Simulation summary

1. rhombohedral RbClF₂ in R3̄m, no. 166: r2SCAN+D4 (remark: doubtful) directional harmonic mean hole mass ⟨1/mh*⟩⁻¹ 3.797 m_0
2. tetragonal RbK₂TeF in P4/mmm, no. 123: HLE17 directional harmonic mean hole mass ⟨1/mh*⟩⁻¹ 0.991 m_0
3. monoclinic ordered AuGaSe₁.₅S₀.₅ in Cm, no. 8: r2SCAN+D3(BJ) directional harmonic mean hole mass ⟨1/mh*⟩⁻¹ 0.505 m_0, maximum zone-centre vibrational frequency of the computational cell 351.4 1/cm, AuGaSe₂–AuGaS₂ mixing energy (I4̄2m endmembers as reference) 1.853 meV/atom
4. rhombohedral CaBi₂S₄ in R3̄m, no. 166: PBEsol+D3 directional harmonic mean hole mass ⟨1/mh*⟩⁻¹ 0.262 m_0
5. Mg4Zn4S7Se in P3m1: r2SCAN+SOC directional harmonic mean hole mass ⟨1/mh*⟩⁻¹ 0.686 m_0
6. In5PAs3Sb in Imm2: LAK directional harmonic mean hole mass ⟨1/mh*⟩⁻¹ 0.097 m_0
7. tetragonal LiBeP in P4/nmm, no. 129, +0.75% uniaxial strain along [001]: PBEsol+D3(BJ) directional harmonic mean hole mass ⟨1/mh*⟩⁻¹ 0.345 m_0, strain-induced change in total energy 0.216 meV/atom, uniaxial stress (tension positive) 0.923 GPa
8. monoclinic OsHBr₆ in C2/m, no. 12: rVV10 (remark: doubtful: the gap is so narrow that the bands may be inverted) directional harmonic mean hole mass ⟨1/mh*⟩⁻¹ 1.006 m_0
9. monoclinic Sc₄SnO₈ in C2/m, no. 12: r2SCAN (remark: doubtful) directional harmonic mean hole mass ⟨1/mh*⟩⁻¹ 4.240 m_0
10. rhombohedral ordered NaSn₀.₅Ge₀.₅Cl₃ in R3, no. 146: rSCAN directional harmonic mean hole mass ⟨1/mh*⟩⁻¹ 1.725 m_0
11. trigonal LiScTe₂ in P3̄m1, no. 164: GAM directional harmonic mean hole mass ⟨1/mh*⟩⁻¹ 0.295 m_0, Hill shear modulus 20.18 GPa, E_VRH 49.19 GPa, c11 64.24 GPa, c12 18.41 GPa
12. Li3AsSe4 in P-43m: r2SCAN directional harmonic mean hole mass ⟨1/mh*⟩⁻¹ 1.453 m_0
13. cubic ScRhZn₄ in F4̄3m, no. 216: TASK directional harmonic mean hole mass ⟨1/mh*⟩⁻¹ 0.145 m_0
14. tetragonal LaYO₂H₂ in P4̄m2, no. 115, 1 + 1 superlattice: HSE12 directional harmonic mean hole mass ⟨1/mh*⟩⁻¹ 1.539 m_0
15. tetragonal InAsO₄ in I4̄, no. 82: mBJ (remark: doubtful) directional harmonic mean hole mass ⟨1/mh*⟩⁻¹ 6.914 m_0
16. orthorhombic BaMoO₄ in Cmcm, no. 63: LDA (remark: doubtful) directional harmonic mean hole mass ⟨1/mh*⟩⁻¹ 5.407 m_0
17. Sr3Cu2Mg2P4 in P-3m1: r2SCAN directional harmonic mean hole mass ⟨1/mh*⟩⁻¹ 0.225 m_0
18. trigonal LiCaScF₆ in P3, no. 143: PBEsol (remark: doubtful) directional harmonic mean hole mass ⟨1/mh*⟩⁻¹ 4.227 m_0
19. cubic HgInI in F4̄3m, no. 216: PBEsol directional harmonic mean hole mass ⟨1/mh*⟩⁻¹ 0.204 m_0, c11 24.50 GPa, c12 14.15 GPa, c44 -1.45 GPa
20. CaAgSeBr in R-3m: r2SCAN+rVV10 directional harmonic mean hole mass ⟨1/mh*⟩⁻¹ 0.778 m_0
21. rhombohedral Bi₆O₈S in R3̄, no. 148: r2SCAN directional harmonic mean hole mass ⟨1/mh*⟩⁻¹ 1.609 m_0, Hill shear modulus 22.18 GPa, E_VRH 47.27 GPa, c11 57.80 GPa, c12 -6.50 GPa, c13 3.18 GPa
22. rhombohedral ordered Hg₀.₂Zn₀.₈Se₀.₂Te₀.₈ in R3m, no. 160: r2SCAN directional harmonic mean hole mass ⟨1/mh*⟩⁻¹ 0.192 m_0
23. tetragonal Li₅AgSb₂O₈ in P4̄, no. 81: r2SCAN (remark: doubtful) directional harmonic mean hole mass ⟨1/mh*⟩⁻¹ 5.489 m_0
24. tetragonal AgCuAl₂S₄ in I4̄2m, no. 121: r2SCAN directional harmonic mean hole mass ⟨1/mh*⟩⁻¹ 0.712 m_0